Simulation summary

one HCl molecule on free-standing monolayer h-BN with a triangular 16-atom hole (ten B and six N) whose 12 rim atoms are replaced by O, the relaxed defect's two sides differ, and one is called the upper, in its physisorption well on the upper side
functional: HSE06-D3(BJ) on r²SCAN+rVV10 geometries
theoretical gap between the filled and empty levels at Γ (in a periodic sheet of 112 atoms): 6.07 eV